compound; symmetry; case; observed; method; result
Nb₂AsP; Imm2; +2% biaxial strain in (100), no Poisson relaxation; -; PBEsol; "mean density of states in a window of roughly ±0.2 eV centred on E_F 0.189 states/eV per atom; strain energy 15.69 meV per atom; avg. in-plane stress (+ = tension) 7.729 GPa"
Ag; Im-3m; -; -; PW91; "mean density of states in a window of roughly ±0.2 eV centred on E_F 0.288 states/eV per atom; average Fermi velocity 13.72 10⁵ m/s"
beta-tin silicon; I4₁/amd; -; "Si (Fd-3m): shear modulus = 63.7 GPa (300 K), Young's modulus = 170 GPa (single crystal, LSI chip); Si (diamond cubic, Fd-3m): Poisson's ratio = 0.28 (300 K, (100) orientation)"; r2SCAN; "mean density of states in a window of roughly ±0.2 eV centred on E_F 0.329 states/eV per atom; average Fermi velocity 13.14 10⁵ m/s; VRH shear modulus G 52.07 GPa; VRH Young's modulus 134.8 GPa; energy per atom referenced to the Cmcm structure 324.4 meV per atom; Poisson's ratio (Hill) 0.295"
AsTaTe₄; Cmmm; under an applied pressure of 0.5 GPa; -; PBE; mean density of states in a window of roughly ±0.2 eV centred on E_F 0.398 states/eV per atom
TaTiN2; P4/mmm; +0.8% biaxial strain in the (001) plane; -; revPBE; "mean density of states in a window of roughly ±0.2 eV centred on E_F 0.453 states/eV per atom; average Fermi velocity 8.249 10⁵ m/s; strain energy 2.669 meV per atom; avg. in-plane stress (+ = tension) 5.548 GPa"
SbTaP₂I₂; P6̄m2; lattice fixed to that of SbTaAs₂I₂; -; PBEsol; mean density of states in a window of roughly ±0.2 eV centred on E_F 0.503 states/eV per atom
InAuO; Cmme; biaxially strained by -2% in the (100) plane; -; PBE; mean density of states in a window of roughly ±0.2 eV centred on E_F 0.087 states/eV per atom
ScIn₂P₂Bi; P6̄m2; -; -; PBE; mean density of states in a window of roughly ±0.2 eV centred on E_F 0.599 states/eV per atom